Simulation summary

Calculations on the reaction Ir(MeCp)(cod)* → Ir(cyclo[CCH2CH2CHCHCH2CH2CH])(MeCp)* + H* on Ir(111) precovered with 7.4 O per nm² (1.61 nm² cell, cod: 1,5-cyclooctadiene) with r2SCAN+rVV10//rev-vdW-DF2 (remark: the same calculation in rev-vdW-DF2 missed its lab check on clean surfaces' barriers; any barrier to entering the layer is left out) yield a transition-state energy relative to the gas-phase reactant of -0.41 eV.
With optB88-vdW//rev-vdW-DF2, we obtain for surface Al(C2H5)3 splitting into Al(C2H5)2 and C2H5, all adsorbed, on Al/Ni-terminated NiAl(110) precovered with 1.2 iPr-amd per nm² (1.64 nm² cell, iPr-amd: N,N'-diisopropylacetamidinate) (remark: the same calculation in rev-vdW-DF2 missed its lab check on clean surfaces' barriers; an earlier saddle may be higher) a transition-state energy relative to the gas-phase reactant of -0.38 eV.
With RPBE//rev-vdW-DF2, we obtain for CH3CH(CH3)OH(ads) → CH3CH(CH2)OH(ads) + H(ads) on MeCp-covered Rh(111) (1.9 MeCp/nm²) (A = 1.57 nm²) (remark: any barrier to entering the layer is left out) a transition-state energy relative to the gas-phase reactant of 1.50 eV.
With r2SCAN+rVV10//rev-vdW-DF2, we obtain for Si2H6* decomposition to 2 SiH3* over silicon-terminated HfSi(210) (axis convention b < c < a) (remark: the same calculation in rev-vdW-DF2 missed its lab check) a transition-state energy relative to the gas-phase reactant of -1.51 eV.
Calculations on the reaction HCOOH* → CHOH* + O* on Mo(321) precovered with 1.2 PhEt per nm² (1.67 nm² cell, PhEt: ethylbenzene) with RPBE//rev-vdW-DF2 (remark: any barrier to entering the layer is left out) yield a transition-state energy relative to the gas-phase reactant of -0.54 eV.
With RPBE//rev-vdW-DF2, we obtain for the HCOOH* → HCOO* + H* step on ruthenium(0001) carrying 1.9 preadsorbed 1,3-cyclohexadiene (chd) molecules per nm² (1.59 nm² cell, chd: 1,3-cyclohexadiene) (remark: any barrier to entering the layer is left out) a transition-state energy relative to the gas-phase reactant of 0.33 eV.
With r2SCAN+rVV10//rev-vdW-DF2, we obtain for the dissociation of adsorbed ScBr3 into adsorbed ScBr2 and Br on Al/Sc-terminated Al3Sc(111) with 16.4 preadsorbed Al atoms per nm² (A = 1.16 nm²) (remark: the same calculation in rev-vdW-DF2 missed its lab check on clean surfaces' barriers; the barrier may be too high, as the path starts above the reactants' lowest state) a transition-state energy relative to the gas-phase reactant of -1.96 eV and a transition-state energy relative to that on the clean surface, both referenced to the gas phase of 0.54 eV.
Calculations on HCl* → Cl* + H* on NbSi2(10-12), Si termination, F precoverage 13.7 nm⁻² (A = 1.53 nm²) with r2SCAN+rVV10//rev-vdW-DF2 (remark: the same calculation in rev-vdW-DF2 missed its lab check on clean surfaces' barriers; the surface itself rearranges; the layer rearranges into a higher form than its reference, and a lower one may exist; may include a further rebuilding of the surface; any barrier to entering the layer is left out) yield a transition-state energy relative to the gas-phase reactant of 0.06 eV.
With rev-vdW-DF2, we obtain for the reaction Al(CH3)2Cl* → Al(CH3)Cl* + CH3* on Al-terminated RuAl(100) precovered with 13.0 F per nm² (1.07 nm² cell) (remark: this method missed its lab check on clean surfaces' barriers; the barrier may be too high, as the path starts above the reactants' lowest state; the surface itself rearranges; the layer rearranges into a higher form than its reference, and a lower one may exist; any barrier to entering the layer is left out) a transition-state energy relative to the gas-phase reactant of -0.67 eV.
With RPBE//rev-vdW-DF2, we obtain for the elementary step SiF3N(CH3)2* + * → N(CH3)2* + SiF3* on Si-terminated Mo5Si3(110) (remark: DFT didn't follow the whole path) a transition-state energy relative to the gas-phase reactant of 0.84 eV.
Calculations on SiH3N(CH3)2* → N(CH3)2* + SiH3* on acac-precovered (2.6 nm⁻²) Co/Si-terminated CoSi(100) (1.56 nm² cell, acac: acetylacetonate) with rev-vdW-DF2 (remark: this method missed its lab check on clean surfaces' barriers; only an estimate, as no saddle converged) yield a transition-state energy relative to the gas-phase reactant of 1.10 eV.
With rev-vdW-DF2, we obtain for the decomposition of chemisorbed or physisorbed SiH2I2 to surface-bound SiH2I and I on Si/Ti-terminated Ti5Si3(0001) (remark: this method missed its lab check; the program warned about an electronic state; it probably has a faster way to split) a transition-state energy relative to the gas-phase reactant of -2.86 eV.
With rev-vdW-DF2, we obtain for dissociation of adsorbed C2H2 into 2 CH* on Al/Co-terminated CoAl(110) precovered with 4.4 CO nm⁻² (A = 0.91 nm²) (remark: this method missed its lab check on clean surfaces' barriers; any barrier to entering the layer is left out) a transition-state energy relative to the gas-phase reactant of -1.19 eV.
Calculations on H–I bond cleavage (HI* → H* + I*) on the O-covered (14.5 atoms/nm²) Si termination of tetragonal WSi2(112) (A = 1.24 nm²) with r2SCAN+rVV10//rev-vdW-DF2 (remark: the same calculation in rev-vdW-DF2 missed its lab check on clean surfaces' barriers; the layer has a lower arrangement that the search missed; the barrier may be too high, as the path starts above the reactants' lowest state; the surface itself rearranges; the layer rearranges into a higher form than its reference, and a lower one may exist; may include a further rebuilding of the surface) yield a transition-state energy relative to the gas-phase reactant of 1.66 eV.
Calculations on the dissociation of adsorbed SiCl2 into adsorbed SiCl and Cl on the O-covered, Si-terminated Mo3Si(110) surface (11.8 O nm⁻²) (A = 1.35 nm²) with rev-vdW-DF2 (remark: this method missed its lab check on clean surfaces' barriers; the layer has a lower arrangement that the search missed; the saddle has no imaginary mode on a rigid slab; the surface itself rearranges; the layer rearranges into a higher form than its reference, and a lower one may exist; any barrier to entering the layer is left out) yield a transition-state energy relative to the gas-phase reactant of -1.35 eV.
With r2SCAN+rVV10//rev-vdW-DF2, we obtain for the reaction Cu(iPr-amd)* → Cu(CH3CH(CH2)NC(CH3)NCH(CH3)CH3)* + H* on Al-terminated θ-CuAl2(001) precovered with 16.4 H per nm² (1.83 nm² cell, iPr-amd: N,N'-diisopropylacetamidinate) (remark: the same calculation in rev-vdW-DF2 missed its lab check on clean surfaces' barriers; the surface itself rearranges; the layer rearranges into a higher form than its reference, and a lower one may exist; may include a further rebuilding of the surface; any barrier to entering the layer is left out) a transition-state energy relative to the gas-phase reactant of -2.56 eV.